| Compound | System | Functional | Remark | Adsorption energy (negative if bound) [eV] |
|---|---|---|---|---|
| HfCl₄ on α-cristobalite SiO₂ (101) with 4.9 OCH₃ per square nanometre | molecular adsorption, coverage 0.61 nm⁻² | RPA@PBEsol//r2SCAN+rVV10 | not checked against measurements; distant slab atoms move, so it may depend on the cell's size | -0.81 |